{"formula": "Nb in place of one Ru atom 4.2 Å below the Ru(0001) surface", "xc": "rev-vdW-DF2", "vertical offset of Nb above the highest atoms of the clean substrate [angstrom]": -4.18, "Nb displacement from the ideal lattice site [angstrom]": 0.02, "Nb–Ru nearest-neighbour distance [angstrom]": 2.68, "q_Bader(Nb) [e]": 1.18, "Δr_max (host atoms) [angstrom]": 0.06}